Computed values

Q: What does r²SCAN give for a sheet of WS2 (+0.8% biaxial strain in its plane)?
A: The strain energy per atom is 2.080 meV per atom and the mean in-plane 2D stress (positive = tensile) is 1.486 N/m.

Q: What does PET-OMat-S (machine-learned potential) give for Mg2CdZnO4 (P4/mmm) (+2% uniaxial strain along [110], other dimensions held)?
A: The strain energy per atom is 3.307 meV per atom and the axial stress under uniaxial loading (tensile positive) is 4.735 GPa.

Q: What does MACE-MPA-0 (machine-learned potential) give for tetragonal SRO (I4/mcm, no. 140) (+2.4% biaxial strain parallel to (001))?
A: The strain energy per atom is 7.410 meV per atom and the mean in-plane stress (negative in compression) is 3.876 GPa.

Task: estimate the Stillinger-Weber (force field) result for wurtzite CdS (P63mc) (-1.2% biaxial strain in the (11-20) plane).
Answer: strain energy per atom 3.024 meV per atom and mean in-plane stress (negative in compression) -1.650 GPa